First-principles data

Q: What does harmonic transition-state theory on optB88-vdW//rev-vdW-DF2 give for the reaction Ta(CH3)3Cl2* → Ta(CH3)2Cl2* + CH3* on Al-terminated Al3Ta(110) precovered with 17.9 Ta per nm² (1.4 nm² cell) (remark: the same calculation in rev-vdW-DF2 missed its lab check on clean surfaces' barriers; it may split as it lands; may be too fast, as any rise to the separated fragments isn't counted; DFT didn't follow the whole path; further bonds break past the saddle)?
A: The log10 of the forward rate constant in s⁻¹ (200 °C) is 8.8, the log10 of the forward rate constant in s⁻¹ (300 °C) is 9.5 and the log10 of the forward rate constant in s⁻¹ (400 °C) is 9.9.

Q: What does harmonic transition-state theory on r2SCAN+rVV10//rev-vdW-DF2 give for C–SiI3 bond scission in cyclo[CH(SiI3)CHCHCHCH]* giving (Cp)* + SiI3* on Mo/Si-terminated tetragonal MoSi2(110) (remark: the same calculation in rev-vdW-DF2 missed its lab check on barriers; the path may rise further; only an estimate, as no saddle converged)?
A: The log10 of the forward rate constant in s⁻¹ (200 °C) is 9.2, the log10 of the forward rate constant in s⁻¹ (300 °C) is 9.6, the log10 of the forward rate constant in s⁻¹ (400 °C) is 9.8, the log10 of the backward rate constant in s⁻¹ (300 °C, per site at unit coverages) is 2.3 and the log10 of the reaction probability per collision from the gas (300 °C) is 0.0.

Task: estimate the harmonic transition-state theory on r2SCAN+rVV10//rev-vdW-DF2 result for the reaction Si3H8* → SiH3SiHSiH3* + H* on Si-terminated CoSi2(111) precovered with 2.7 Me-amd per nm² (1.49 nm² cell, Me-amd: N,N'-dimethylacetamidinate) (remark: the same calculation in rev-vdW-DF2 missed its lab check on clean surfaces' barriers; the layer has a lower arrangement that the search missed; the surface itself rearranges; the layer rearranges into a higher form than its reference, and a lower one may exist).
Answer: log10 of the forward rate constant in s⁻¹ (200 °C) 4.0, log10 of the forward rate constant in s⁻¹ (300 °C) 5.4, log10 of the forward rate constant in s⁻¹ (400 °C) 6.5 and log10 of the reaction probability per collision from the gas (300 °C, if the layer doesn't block it) -7.2

Task: estimate the harmonic transition-state theory on optB88-vdW//rev-vdW-DF2 result for the reaction Ru(cyclo[C(C(CH3)2)CHCHC(CH3)CHCH])* → Ru* + cyclo[C(C(CH3)2)CHCHC(CH3)CHCH]* on Ru(0001) (remark: the same calculation in rev-vdW-DF2 missed its lab check on barriers; an adsorbate's ring lies on the surface, and has nearly left its metal; the barrier may be too low, as DFT didn't follow the whole path).
Answer: log10 of the forward rate constant in s⁻¹ (200 °C) 7.7, log10 of the forward rate constant in s⁻¹ (300 °C) 8.4 and log10 of the forward rate constant in s⁻¹ (400 °C) 8.9

Q: What does harmonic transition-state theory on optB88-vdW//rev-vdW-DF2 give for the reaction Al(CH3)2(Cp)* → Al(CH3)2* + (Cp)* on Al-terminated θ-CuAl2(001) (remark: the same calculation in rev-vdW-DF2 missed its lab check on barriers; an adsorbate's ring lies on the surface, and has nearly left its metal; DFT didn't follow the whole path)?
A: The log10 of the forward rate constant in s⁻¹ (200 °C) is 12.0, the log10 of the forward rate constant in s⁻¹ (300 °C) is 12.1 and the log10 of the forward rate constant in s⁻¹ (400 °C) is 12.2.

Q: What does harmonic transition-state theory on r2SCAN+rVV10//rev-vdW-DF2 give for MoOCl4* → MoCl4* + O* on Mo(110) precovered with 10.7 CO/nm² (1.12 nm² cell) (remark: the same calculation in rev-vdW-DF2 missed its lab check on clean surfaces' barriers; a pose with a barely broken bond is lower; an adsorbed state may be short-lived; it may split as it lands; the layer rearranges into a higher form than its reference, and a lower one may exist; only an estimate, as no saddle converged)?
A: The log10 of the forward rate constant in s⁻¹ (200 °C) is 13.0, the log10 of the forward rate constant in s⁻¹ (300 °C) is 13.1 and the log10 of the forward rate constant in s⁻¹ (400 °C) is 13.1.

Task: estimate the harmonic transition-state theory on RPBE//rev-vdW-DF2 result for cyclo[CH2CH2CH2CH2CHCH]* → cyclo[CH2CH2CH2CHCHCH]* + H* on Al/Ru-terminated RuAl(110).
Answer: log10 of the forward rate constant in s⁻¹ (200 °C) 10.6, log10 of the forward rate constant in s⁻¹ (300 °C) 10.9, log10 of the forward rate constant in s⁻¹ (400 °C) 11.2, log10 of the backward rate constant in s⁻¹ (300 °C, per site at unit coverages) 8.3 and log10 of the reaction probability per collision from the gas (300 °C) -5.9

Task: estimate the harmonic transition-state theory on RPBE//rev-vdW-DF2 result for the reaction N2H4* → NH2NH* + H* on Rh(211) precovered with 5.6 Cl per nm² (1.07 nm² cell) (remark: the layer rearranges into a higher form than its reference, and a lower one may exist).
Answer: log10 of the forward rate constant in s⁻¹ (200 °C) 0.6, log10 of the forward rate constant in s⁻¹ (300 °C) 2.8, log10 of the forward rate constant in s⁻¹ (400 °C) 4.4 and log10 of the backward rate constant in s⁻¹ (300 °C, per site at unit coverages) 6.0